At the r2SCAN+SOC level, the (100) surface of La2Cu2Ga in Immm (8.6 Å film) shows a N(E) within ~0.2 eV of EF of 0.791 states/eV per atom.

According to HSE06, Au substituting for Si in akimotoite (MgSiO3) in R-3 (1 in 8) has a theoretical largest energy gap near the Fermi level of 2.905 eV, a theoretical energy gap between occupied and unoccupied states of 2.225 eV, a net magnetic moment of the simulation cell (spin only) of 1 μ_B and a largest on-site spin moment of 0.391 μ_B. Experiment gives undoped MgSiO3 (enstatite, Pbca) a band gap of 8.8 eV (300 K, normal-incidence specular reflectance).